We ran PBEsol on HSE06 geometries on a C atom occupying an O lattice site neighboring a C atom occupying an O lattice site in ordered Hf₀.₅Zr₀.₅O₂ (Pc) (polar orthorhombic phase, Hf and Zr in alternate (001) planes, charge -1, spin 1/2, on the O site with 2 Hf and 2 Zr at a mean 2.19 Å and the O site with 2 Hf and 2 Zr at a mean 2.19 Å, about C1 symmetry, nucleus: Zr with 6 O at 2.04 to 2.76 Å and 2 C at 2.17 to 2.21 Å, 2.21 Å from the atom with the most spin) (remark: not checked against measurements; this charge is never the stable one) and found that its quadrupole interaction constant eQV_zz/h for zirconium-91 is 72.4 MHz.

When a Si atom occupying a Zr lattice site neighboring an Y atom occupying a Zr lattice site in m-zirconium(IV) oxide (charge 0, spin 1/2, about C1 symmetry, nucleus: Zr with 7 O at 2.05 to 2.22 Å, 2.19 Å from the atom with the most spin) is calculated with DD-PBE0 on HSE06 geometries (remark: a lower, rearranged state exists; the sign means little, as η is near 1), the quadrupole interaction constant eQV_zz/h for zirconium-91 is -29.7 MHz.

When a Zr atom occupying a La lattice site neighboring an O interstitial in hexagonal lanthanum sesquioxide (P-3m1) (charge +2, spin 1/2, about C1 symmetry, nucleus: Zr with 6 O at 2.05 to 2.33 Å, part of the defect, 2.33 Å from the atom with the most spin) is calculated with PBEsol on HSE06 geometries, the quadrupole interaction constant eQV_zz/h for zirconium-91 is -53.0 MHz and the spin density integrated over the atom's Voronoi cell is -0.008 electrons.

When a vacancy of O next to a vacancy of O in ZrSiO4 (I41/amd) (charge +1, spin 1/2, about C2v symmetry, nucleus: Zr with 6 O at 2.11 to 2.23 Å, 2.95 Å from the atom with the most spin) is calculated with PBEsol on HSE06 geometries (remark: not checked against measurements), the quadrupole interaction constant eQV_zz/h for zirconium-91 is -39.4 MHz.

We ran PBEsol on HSE06 geometries on a C atom occupying an Al lattice site neighboring a Zr atom occupying an Al lattice site in alpha-aluminum(III) oxide (R-3c) (charge +1, spin 1/2, about C3 symmetry, nucleus: Zr with 6 O at 2.00 to 2.10 Å, part of the defect, 3.07 Å from the atom with the most spin) (remark: this charge is never the stable one) and found that its quadrupole interaction constant eQV_zz/h for zirconium-91 is -22.8 MHz and its spin density integrated over the atom's Voronoi cell is 0.014 electrons.

We ran PBEsol on HSE06 geometries on Ta on Hf's site next to Zr on Hf's site in HfO2 (Pca21) (charge -1, spin 1, about C1 symmetry, nucleus: Zr with 7 O at 2.06 to 2.32 Å, part of the defect, 3.34 Å from the atom with the most spin) (remark: not checked against measurements; the electron may be partly the host's own) and found that its quadrupole interaction constant eQV_zz/h for zirconium-91 is 16.9 MHz.

When a Zr atom occupying an Al lattice site neighboring a N vacancy in w-aluminium nitride (charge 0, spin 1, about Cs symmetry, nucleus: Zr with 4 N at 2.10 to 2.86 Å, part of the defect and with the most spin) is calculated with hybrid DFT (HSE06) (remark: not checked against measurements), the quadrupole interaction constant eQV_zz/h for zirconium-91 is 20.5 MHz and the quadrupolar asymmetry parameter ηQ is 0.82.